PET-OMat-S (machine-learned potential) run on CoNi3GeSi3 (Pm) (remark: without LO-TO splitting) finished: maximum zone-center phonon frequency (no LO-TO splitting) = 406 1/cm
PET-OMAD-S (machine-learned potential) run on Cs₂LiLuI₆ (#225) (remark: without LO-TO splitting) finished: maximum zone-center phonon frequency (no LO-TO splitting) = 187 1/cm
PBEsol run on CsGaTe2 (Ama2) (remark: without LO-TO splitting) finished: maximum zone-center phonon frequency (no LO-TO splitting) = 237 1/cm
rVV10 run on C₃H₂₀N₄O₁₀ (#42) (remark: without LO-TO splitting) finished: maximum zone-center phonon frequency (no LO-TO splitting) = 3397 1/cm
SevenNet-0 (machine-learned potential) run on Fe₄PtPd₃ (#12) (remark: without LO-TO splitting) finished: maximum zone-center phonon frequency (no LO-TO splitting) = 187 1/cm
PET-OMat-S (machine-learned potential) run on Na₃PuO₄ (#69), +3.6% biaxial strain in the (001) plane, other dimensions held (remark: without LO-TO splitting) finished: maximum zone-center phonon frequency (no LO-TO splitting) = 588 1/cm
EAM (force field) run on CuAg (#51) (remark: without LO-TO splitting) finished: maximum zone-center phonon frequency (no LO-TO splitting) = 204 1/cm
SevenNet-l3i5 (machine-learned potential) run on KTaO2 (R3m) (remark: without LO-TO splitting) finished: maximum zone-center phonon frequency (no LO-TO splitting) = 638 1/cm
PBEsol run on Ta2Co9Ni (P4/mmm) (remark: without LO-TO splitting) finished: maximum zone-center phonon frequency (no LO-TO splitting) = 275 1/cm
PET-OMat-S (machine-learned potential) run on TiWPt2Si2 (P21/m) (remark: without LO-TO splitting) finished: maximum zone-center phonon frequency (no LO-TO splitting) = 433 1/cm
MACE-MPA-0 (machine-learned potential) run on Cd4SnS4Te (R3m) (remark: without LO-TO splitting) finished: maximum zone-center phonon frequency (no LO-TO splitting) = 235 1/cm
SevenNet-0 (machine-learned potential) run on Ti₄CoAu (#123) (remark: without LO-TO splitting) finished: maximum zone-center phonon frequency (no LO-TO splitting) = 243 1/cm
PBEsol run on AgZrPd₂ (#194) (remark: without LO-TO splitting) finished: maximum zone-center phonon frequency (no LO-TO splitting) = 221 1/cm
PET-OMat-S (machine-learned potential) run on Fe₂Co₅Ni₅ (#12) (remark: without LO-TO splitting) finished: maximum zone-center phonon frequency (no LO-TO splitting) = 266 1/cm
EAM (force field) run on ZrPtAu₇ (#44) (remark: without LO-TO splitting) finished: maximum zone-center phonon frequency (no LO-TO splitting) = 156 1/cm
r2SCAN run on Mn₂Pt₃Au₃ (#47) (remark: without LO-TO splitting) finished: maximum zone-center phonon frequency (no LO-TO splitting) = 194 1/cm